At the HSE06 ΔSCF on r2SCAN+rVV10 geometries level, a surface Hf atom (bonded to 7 O, and to Cl of the adsorbate; 3.3 Å below the adsorbate-free surface's top heavy atom) beside intact adsorbed SiMeCl3 on amorphous HfO2 surface with OH at an areal density of 6.7 nm⁻² (adsorption density 0.84 nm⁻²) (remark: its lab check passed, but had no case like this; one small patch, and a learned potential made the glass; at best metastable, as a reacted form is lower; a bond of the surface opens; less sure for a transition metal in a compound) shows a Hf 4f7/2 binding energy shift relative to the substrate peak of 0.46 eV.